Compound & Symmetry & Case & Functional & Theoretical Eg [eV] \\
\hline
AlNTi & I-4m2, tetragonal & (100) slab, 6.2 Å thick film & HSEsol & 0.0 \\